Within PBEsol ΔSCF on r2SCAN+rVV10 geometries, a surface W atom (bonded to 10 W, and to O of the adsorbate; 0.1 Å above the adsorbate-free surface's top heavy atom; one of 2 alike) beside intact adsorbed CO2 on clean W(110) (coverage 0.88 per nm²) (remark: its lab check passed, but had no case like this; at best metastable, as a reacted form is lower) is found to have a BE(W 4f7/2) relative to the Fermi edge with single-line experimental calibration of 31.40 eV and a ΔEB(W 4f7/2) relative to the substrate line of 0.01 eV.